Simulation summary

Pd(SO4)2 (space group #12) (300 K) was studied in r2SCAN+rVV10, where its frequency below which heat is carried in 100 nm grains (50%) equals 88 cm-1 and its frequency below which heat is carried in 100 nm grains (90%) equals 317 cm-1.
Within r²SCAN, Ti3W(PO4)6 (space group #146) (300 K) is found to have a frequency below which heat is carried in 100 nm grains (50%) of 90 cm-1 and a frequency below which heat is carried in 100 nm grains (90%) of 330 cm-1.
Within r2SCAN+rVV10, Ho(OH)2Cl (space group P21/m) (at 300 K) is found to have a frequency below which heat is carried in 100 nm grains (90%) of 214 cm-1.
Within r²SCAN, MgCN2 (magnesium cyanamide) (space group #194) (300 K) is found to have a frequency below which heat is carried in 100 nm grains (50%) of 177 cm-1 and a frequency below which heat is carried in 100 nm grains (90%) of 292 cm-1.
Within r²SCAN, Ba3Ta6Si4O26 (space group P-62m) (at 300 K) is found to have a frequency below which heat is carried in 100 nm grains (50%) of 71 cm-1 and a frequency below which heat is carried in 100 nm grains (90%) of 358 cm-1.
Within r2SCAN+U, CaMnTi(PO4)3 (space group Cc) (at 300 K) is found to have a frequency below which heat is carried in 100 nm grains (50%) of 82 cm-1 and a frequency below which heat is carried in 100 nm grains (90%) of 317 cm-1.
LaP5O14 (lanthanum pentaphosphate) (space group #14) (300 K) was studied in r²SCAN, where its frequency below which heat is carried in 100 nm grains (50%) equals 75 cm-1.
Within r²SCAN, Lu2(CN2)3 (lutetium carbodiimide) (space group #167) (300 K) is found to have a frequency below which heat is carried in 100 nm grains (90%) of 175 cm-1.
Ba(SCN)Cl (space group #11) (300 K) was studied in r²SCAN, where its frequency below which heat is carried in 100 nm grains (90%) equals 118 cm-1.
CsCrP2S7 (space group #5) (300 K) was studied in r²SCAN, where its frequency below which heat is carried in 100 nm grains (50%) equals 63 cm-1 and its frequency below which heat is carried in 100 nm grains (90%) equals 253 cm-1.
CaHf4(PO4)6 (space group #148) (300 K) was studied in r²SCAN, where its frequency below which heat is carried in 100 nm grains (90%) equals 177 cm-1.
Na3MoO4Cl (space group #129) (300 K) was studied in r²SCAN, where its frequency below which heat is carried in 100 nm grains (90%) equals 360 cm-1.
Within r2SCAN+U, NiSO4·H2O (space group #15) (300 K) is found to have a frequency below which heat is carried in 100 nm grains (90%) of 221 cm-1.
SrGaH5 (space group Pnma) (at 300 K) was studied in r²SCAN, where its frequency below which heat is carried in 100 nm grains (90%) equals 313 cm-1.
Ba(N3)Cl (space group P21/m) (at 300 K) was studied in r²SCAN, where its frequency below which heat is carried in 100 nm grains (90%) equals 142 cm-1.
Within r²SCAN, Ca3Sc2Ge3O12 (space group Ia-3d) (at 600 K) is found to have a frequency below which heat is carried in 100 nm grains (50%) of 75 cm-1 and a frequency below which heat is carried in 100 nm grains (90%) of 213 cm-1.
Within r²SCAN, Ba2Sc2(B2O5)(BO3)2 (space group #15) (300 K) is found to have a frequency below which heat is carried in 100 nm grains (50%) of 60 cm-1 and a frequency below which heat is carried in 100 nm grains (90%) of 306 cm-1.
Ba4MnSb3O12 (space group Im-3m) (at 300 K) was studied in r2SCAN+U, where its frequency below which heat is carried in 100 nm grains (50%) equals 78 cm-1 and its frequency below which heat is carried in 100 nm grains (90%) equals 265 cm-1.
Within r²SCAN, Zn4P6N12Te (space group #217) (300 K) is found to have a frequency below which heat is carried in 100 nm grains (50%) of 131 cm-1 and a frequency below which heat is carried in 100 nm grains (90%) of 453 cm-1.
Within r²SCAN, NaYRuH6 (space group F-43m) (at 300 K) is found to have a frequency below which heat is carried in 100 nm grains (50%) of 102 cm-1 and a frequency below which heat is carried in 100 nm grains (90%) of 182 cm-1.
MgS2O7 (magnesium pyrosulfate) (space group #2) (300 K) was studied in r²SCAN, where its frequency below which heat is carried in 100 nm grains (90%) equals 202 cm-1.
Gd3Ga5O12 (gadolinium gallium garnet) (space group #230) (300 K) was studied in r²SCAN, where its frequency below which heat is carried in 100 nm grains (50%) equals 56 cm-1 and its frequency below which heat is carried in 100 nm grains (90%) equals 167 cm-1.
Within r²SCAN, IrSb3 (iridium triantimonide) (space group #204) (300 K) is found to have a frequency below which heat is carried in 100 nm grains (50%) of 66 cm-1 and a frequency below which heat is carried in 100 nm grains (90%) of 141 cm-1.
melilite-type K2CoV2O7 (300 K) was studied in r2SCAN+U, where its frequency below which heat is carried in 100 nm grains (90%) equals 317 cm-1.